At the HSE06 level, C12H6F2N2O4Zn (Fdd2) shows a computed bandgap of 4.6 eV.

According to HSE06, Ag2CuO2 (Immm) has a computed bandgap of 0.1 eV.

According to r2SCAN+rVV10, Cs3Pb2PaTe6 (C2/m) has a computed bandgap of 1.3 eV.

At the HSE06 level, C18H12 (P21/c) shows a computed bandgap of 2.1 eV.

According to HSE06, SrCdF4 (I41/a) has a computed bandgap of 6.4 eV.

At the HSE06 level, C16H18O6 (P-1) shows a computed bandgap of 3.1 eV.

According to HSE06, C18H26N4O12Zn (P-1) has a computed bandgap of 4.5 eV.

At the HSE06 level, ordered Hg0.5Cd0.5F3 (R-3) shows a computed bandgap of 2.2 eV.

At the HSE06 level, CrN6H18I7 (C2/m) shows a computed bandgap of 2.4 eV.

According to r2SCAN, Na2HfWO6 (R-3) has a computed bandgap of 2.9 eV.

According to HSE06, ZnTeO4 (C2/c) has a computed bandgap of 3.5 eV.

At the HSE06 level, K2Zn3Cl8 (C2/m) shows a computed bandgap of 5.7 eV.

According to r2SCAN, Hf2Au8Al (Immm) has a computed bandgap of 0.0 eV.

At the r2SCAN+rVV10 level, TaNbCS2 (P3m1) shows a computed bandgap of 0.0 eV.

According to r2SCAN+rVV10, Sc5PTe5 (C2/m) has a computed bandgap of 0.0 eV.

At the r2SCAN+U level, K3Cu2CoF9 (P4/mmm) shows a computed bandgap of 0.0 eV.